Calculated properties

- SrCaB5O9Cl·H2O (P1): hybrid DFT (HSE06) calculated min. direct gap 7.27 eV, calculated density 3.00 g cm⁻³, ΔE vs. competing phases 5 meV/atom
- ZnInAsTe (R3m): r²SCAN+rVV10 calculated min. direct gap 0.66 eV
- Mg2HgF6 (P4_2/mnm): hybrid DFT (HSE06) calculated min. direct gap 5.31 eV, calculated band gap with SOC 4.70 eV
- KNaGdTaO5 (P4/nmm): hybrid DFT (HSE06) calculated min. direct gap 4.86 eV